Calculated properties

A C_O center in HfO2 (No. 29) (S = 1/2 center of charge -1 and roughly C1 symmetry, on the O site coordinated by 4 Hf at 2.18 Å on average) was studied in HSE06 (remark: the electron may be partly the host's own), where its combined contribution of all carbon atoms to the net spin magnetisation equals 0.67 electrons, its combined contribution of all hafnium atoms to the net spin magnetisation equals 0.13 electrons and its combined contribution of all oxygen atoms to the net spin magnetisation equals 0.20 electrons.
The V_Si–V_C complex in 4H-SiC (No. 186) (4H polytype, C(h) and Si(k) sites, q = -3, S = 1/2, symmetry ~Cs) was studied in DD-PBE0 on HSE06 geometries, where its combined contribution of all carbon atoms to the net spin magnetisation equals 0.27 electrons and its combined contribution of all silicon atoms to the net spin magnetisation equals 0.73 electrons.